1. CaFe(SO4)2 in C2/m, monoclinic: r2SCAN+U largest spin moment within a sphere 3.51 μB
2. ordered Ba0.05Sr0.75Ca0.2 in P4/mmm, tetragonal: DFT-r2SCAN electrons per atom (filled shells, Ba 5p) 6.0, band centre from the Fermi level (filled shells, Ba 5p) -14.72 eV
3. Ga2TiF6 in C2/m: r2SCAN+U+rVV10 formation energy -2.73 eV/atom
4. La2Pt6Ga in C2/m, monoclinic: DFT-r2SCAN bulk modulus 154 GPa
5. VFe3Co in P2_1/m, monoclinic: DFT-r2SCAN states at the Fermi level per eV per atom of its element (V 3d) 0.66, states at the Fermi level per eV per atom of its element (Fe 3d) 0.34, states at the Fermi level per eV per atom of its element (Co 3d) 0.24
6. Y6SbAs2S3 in C2/m: DFT-r2SCAN nearest neighbours (Y–S) 2.78 Å, nearest neighbours (Y–As) 2.85 Å, nearest neighbours (Y–Sb) 2.98 Å
7. Sr3CaRu2O9 in P21/c: DFT-r2SCAN computed band gap 1.30 eV
8. Rh4PdGa3 in P4/mmm, tetragonal: DFT-r2SCAN states at the Fermi level per eV per atom of its element (Rh 4d) 0.93, states at the Fermi level per eV per atom of its element (Pd 4d) 1.07, states at the Fermi level per eV per atom of its element (Ga 4s) 0.019, states at the Fermi level per eV per atom of its element (Ga 4p) 0.093
9. C12H14Cl2N2Zn in C2/c, monoclinic: r2SCAN+rVV10 energy above hull 134 meV/atom, cohesive energy 4.71 eV/atom, density 1.67 g/cm³
10. Rb5Hg2F12 in C2/m, monoclinic: DFT-r2SCAN states at the Fermi level 0.20 per eV per atom
11. InVSe3 in P21/m: DFT-r2SCAN shear modulus 20.9 GPa, Young's modulus 47.8 GPa, Poisson ratio 0.15, density 5.54 g/cm³, hydrostatic bulk modulus 14.9 GPa, universal anisotropy index 3.8
12. Ca2Ni6BP in R-3m: DFT-r2SCAN electrons per atom (filled shells, Ni 3d) 8.9, band centre from the Fermi level (filled shells, Ni 3d) -1.96 eV, electrons per atom (filled shells, B 2p) 3.0, band centre from the Fermi level (filled shells, B 2p) -4.06 eV, electrons per atom (filled shells, P 3p) 4.1, band centre from the Fermi level (filled shells, P 3p) -4.95 eV
13. LuCuB5O10 in Ibam, orthorhombic: DFT-r2SCAN bulk over shear modulus 2.17, longitudinal sound speed 7.02 km/s, transverse sound speed 3.75 km/s, mean sound speed 4.19 km/s, Debye temperature 585 K, minimum lattice thermal conductivity 1.8 W/(m K)
14. Ag5PdTe6 in C2/m, monoclinic: r2SCAN+rVV10 reflectance (450 nm) 25 %, reflectance (550 nm) 66 %, reflectance (633 nm) 76 %, reflectance (650 nm) 76 %
15. LaMgZnIn2 in I-4m2, tetragonal: DFT-r2SCAN mean Bader basin volume (La) 26.2 Å³, mean Bader basin volume (Mg) 7.6 Å³, mean Bader basin volume (Zn) 22.5 Å³, mean Bader basin volume (In) 33.7 Å³
16. BaMnMoO6 in P312, trigonal: r2SCAN+U electron effective mass 3.80 m_e
17. NiSeO2 in P1, triclinic: r2SCAN+U gap slope with pressure -51.1 meV/GPa, computed gap slope with log volume 1.95 eV, computed least direct gap slope with log volume 1.39 eV, log moment slope with log volume 0.08, hydrostatic bulk modulus 38.2 GPa
18. Ca3YHf2As6 in C2/m, monoclinic: DFT-r2SCAN states at the Fermi level per eV per atom of its element (Ca 3d) 0.10, states at the Fermi level per eV per atom of its element (Y 4d) 0.10, states at the Fermi level per eV per atom of its element (Hf 5d) 0.11, states at the Fermi level per eV per atom of its element (As 4s) 0.003, states at the Fermi level per eV per atom of its element (As 4p) 0.33
19. PbIn2UCl8 in P2/m, monoclinic: r2SCAN+rVV10 magnetisation 0.063 T
20. Cs3KTh2Te6 in C2/m: r2SCAN+rVV10 band centre from the valence band top (filled shells, Th 5f) -0.94 eV, electrons per atom (filled shells, Te 5s) 1.7, band centre from the valence band top (filled shells, Te 5s) -9.90 eV, electrons per atom (filled shells, Te 5p) 4.8, band centre from the valence band top (filled shells, Te 5p) -1.36 eV
21. Sr4Tc3O10 in I4/mmm, tetragonal: DFT-r2SCAN electron mass (in the ab plane) 1.4 m_e, electron mass (along c) 3.4 m_e
22. CeOF in R-3m, rhombohedral: r2SCAN+U formation energy -4.18 eV/atom
23. Sc4Pt2Au in R-3m, rhombohedral: DFT-r2SCAN formation energy -1.03 eV/atom
24. C14H9BrOS in P2_1, monoclinic: r2SCAN+rVV10 shifted to the HSE06 gap onset of direct absorption at 1 per μm 4.18 eV, computed onset above band gap 0.10 eV, onset of direct absorption at 10 per μm 4.37 eV, direct absorption at 589 nm 0.00 per μm, efficiency of an ideal solar cell 0.5 μm thick by direct absorption 0.0 %
25. K2AgSnBr6 in I4/m: r2SCAN+rVV10 colour CIELAB (L*) 38, colour CIELAB (a*) 7, colour CIELAB (b*) -9, colour CIELAB (C*) 12
26. Ba2SrSnS4 in Imma, orthorhombic: DFT-HSE06 computed band gap 2.34 eV
27. FeSn2F11 in Ibam, orthorhombic: r2SCAN+U electrons per atom (filled shells, F 2p) 5.6, band centre from the valence band top (filled shells, F 2p) -1.96 eV
28. (NO)(BrF4) in I4cm, tetragonal: r2SCAN+rVV10 shifted to the HSE06 gap refractive index at 589 nm (across c) 1.78, refractive index at 589 nm (along c) 1.95
29. Hf3Mn3Ge2Si in P-62m, hexagonal: DFT-r2SCAN (remark: metallic, and in good metals electrons carry most of the heat) bulk over shear modulus 1.51, longitudinal sound speed 5.07 km/s, transverse sound speed 3.01 km/s, mean sound speed 3.33 km/s, Debye temperature 392 K, minimum lattice thermal conductivity 0.96 W/(m K)
30. Ag4Al3 in P-1, triclinic: DFT-r2SCAN elastic constant (C45) 5.8 GPa, elastic constant (C46) 15.0 GPa, elastic constant (C56) 1.1 GPa
31. AgBSe2 in C2/c, monoclinic: r2SCAN shifted to the HSE06 gap refractive index at 589 nm (along b) 3.10, refractive index at 589 nm (at 19° from c) 3.18, refractive index at 589 nm (at 51° from a) 3.32
32. Rb2SmYSe4 in P2/m: r2SCAN+rVV10 distance to the next valence band 0.00 eV